{"formula": "initially clean Mo(100) surface with S at a coverage of 5.1 × 10¹⁴ cm⁻²", "case": "recoil ejection of S from the surface, 7.471 eV S recoil perpendicular to and away from the surface, outermost site, 5 S–Mo surface bonds, cell area 0.79 nm², 0 K, one run", "xc": "r2SCAN molecular dynamics", "maximum restoring force on the S atom [eV/Å]": 3.31, "upward displacement of the S atom at maximum force [angstrom]": 1.34, "emission angle with respect to the normal at the moment the sulfur escapes the surface [deg]": 0, "E∥ of S as it clears the surface [eV]": 0.00, "kinetic energy in the slab upon escape of the sulfur atom [eV]": 0.17, "largest displacement of any substrate atom when the sulfur atom breaks free of the surface [angstrom]": 0.24}